DFT results

Q: What does HISS give for an O vacancy near the interface of amorphous Al2O3 on single-layer WSe2 (in a-Al2O3, 2.5 Å from interface 2, site bonded to 3 Al, EF at the monolayer WSe2 VBM, referenced to molecular O2) (remark: one site in one model; not checked against measurements)?
A: The defect formation energy in charge state +1 is 6.39 eV and the defect formation energy in charge state 0 is 6.47 eV.

Task: estimate the ωB97M-V/C-PCM//B3LYP-D4 result for aqueous Ge-Si oxidation by CH3CO3H (SiGe cluster model: GeH(SiH3)2-SiH3) (+3 explicit H2O, 1 M etchant, 1-step oxidation) (remark: this method missed its lab check; ωB97M-V's barriers for Ge and SiGe are far above those from measured etch rates).
Answer: log10 of the reaction rate per bond in 1/s from the Eyring equation at 25 °C with 1 M etchant -8.5

Q: What does r2SCAN+rVV10 give for the band of the umbrella of CH3 bonded to Si (one mode per cell) at the reacting site before the step Cl* + SiMe3* → SiMe3Cl (earlier: SiMe3Cl dissociates at its bond to Cl) on bare Mo(110) (1.1 nm² cell) (remark: not checked against measurements)?
A: The IR band intensity per simulation cell (electric field along the surface normal) is 1.9 km/mol.

Task: estimate the harmonic transition-state theory on rev-vdW-DF2 result for the reaction Rh(EtCp)(cod)* + O* → Rh(cyclo[C(CHCH3)CHCHCHCH])(cod)* + OH* on Rh(111) precovered with 7.6 O per nm² (1.57 nm² cell, cod: 1,5-cyclooctadiene) (remark: this method missed its lab check on clean surfaces' barriers; includes a transfer of charge that depends on the cell, and is probably overstated; the layer has a lower arrangement that the search missed; the search may have missed a lower arrangement of the layer; a lower minimum lies just before the saddle; may be too fast, as any rise to the separated fragments isn't counted).
Answer: log10(kf/s⁻¹) at 200 °C, per site at unit coverages 6.6, log10(kf/s⁻¹) at 300 °C, per site at unit coverages 7.6 and log10(kf/s⁻¹) at 400 °C, per site at unit coverages 8.4

Q: What does r2SCAN+rVV10 give for Nb adatom on free-standing O-doped 1H-MoTe2 monolayer (one upper-face Te replaced by O) (remark: this method missed its lab check; the top is a crossing of two electronic states)?
A: The relative energy of the permeation transition state (reference: isolated atom) is -1.31 eV, the transition-state energy for passing through the sheet, relative to bulk Nb is 5.46 eV and the transition-state energy for passing through the sheet, relative to an adatom on the pristine sheet is 0.86 eV.

Q: What does DFT (PBEsol) give for the band of the Mo-O stretch of O bonded to Mo (one mode per cell) at the reacting site after the step MoO2Cl2 → MoO2Cl* + Cl* on clean (001) surface of WO3 in the monoclinic phase (simulation cell of 1.1 nm²) (remark: the product may have lower forms)?
A: The average bond length for the stretching mode is 1.677 Å.

Task: estimate the DFT (r2SCAN) result for an O atom (bonded to 3 In; 2.61 Å from the defect) at an O vacancy (charge +2; the missing O was bonded to 2 In and 1 Ga; nearest metals In at 2.3 Å, In at 2.4 Å, Ga at 3.3 Å, In at 3.4 Å and In at 3.6 Å) in In-Ga-O in the amorphous phase (In:Ga at. ratio 1:1) (remark: such values missed their lab check; a learned potential made the glass).
Answer: ¹⁷O quadrupolar coupling constant C_Q 4.95 MHz and EFG asymmetry parameter η 0.56

Task: estimate the hybrid DFT (HSE06) result for a near-interface Si dangling bond with three O back-bonds at SiO2/Si-strained Si0.75Ge0.25(001) (3.6 Å into the amorphous SiO2 from interface 2, total charge 0, reaction: Si• + HF → Si-F + H) (remark: one path at one site in one model; not checked against measurements).
Answer: ΔE(∞), reactants and products each at infinite separation -1.00 eV

Q: What does LAK ΔSCF on r2SCAN geometries give for a Zn atom (neighbours O at 1.92, 1.97, 2.20 and 2.48 Å; H at 1.66 Å; nearest metal Zn at 2.75 Å; 1.66 Å from the defect) at an O vacancy holding one H (charge +1; as H on metal; the missing O was bonded to 5 Zn; nearest metals Zn at 1.9 Å, Zn at 2.0 Å, Zn at 2.1 Å, Zn at 2.4 Å and Zn at 2.5 Å) in In-Zn-O in the amorphous phase (In:Zn at. ratio 1:2) (remark: not checked against measurements; a learned potential made the glass; without the cell's charged background, about 0.2 eV higher per unit of positive charge)?
A: The XPS chemical shift ΔEb of the Zn 2p level relative to its mean in the defect-free film is 0.26 eV.

Q: What does r2SCAN with HSE06 band edges give for a Br_F center in α-AlF3 (space group R-3c) (under the most favourable growth conditions for the dopant, Δμ_Br = -1.67 eV and Δμ_F = -5.17 eV relative to the elemental phases) (remark: not checked against measurements)?
A: The formation energy at the VBM for charge state +1 is -1.00 eV, the formation energy at the VBM for charge state 0 is 2.34 eV and the formation energy with the Fermi level at midgap is 2.34 eV.

Q: What does LC-ωPBE-D3(BJ)/SMD//B3LYP-D4 give for the aqueous cleavage of the In-O bond of InCl2(H2O)-OIn(OH)2(H2O) (a cluster model of In2O3) by F⁻ (3 further explicit waters, etchant at 1 mol/L, a path on which the metal first binds the new group) (remark: this method missed its lab check; includes the metal's uptake of water; the metal may hold too few waters; forms with a further bridge, which can be much lower, were left out)?
A: The free energy of the pre-reaction complex with respect to the isolated reactants at 25 °C is -32.1 kJ/mol, the G_rel of the 1st TS (forming In–F bond, 25 °C, zero at separated reactants) is 2.2 kJ/mol, the relative free energy of the pre-cleavage intermediate carrying a new non-aqua ligand on the metal (25 °C, sum of isolated reactants set to zero) is -41.2 kJ/mol, the Gibbs free energy of TS2 (In–O bond cleavage) relative to the separated reactants at 25 °C is -0.3 kJ/mol and the relative free energy of the product complex (PC) at 25 °C, with the sum of the isolated reactants set to zero is -13.3 kJ/mol.

Task: estimate the r2SCAN on HSE06 geometries result for a S_C center in cubic diamond (C) (charge state -1, total spin 1/2, approximate point group C2v) (remark: probably depends on the cell's size).
Answer: total spin-up minus spin-down population of the C atoms 0.74 electrons and total spin-up minus spin-down population of the S atoms 0.26 electrons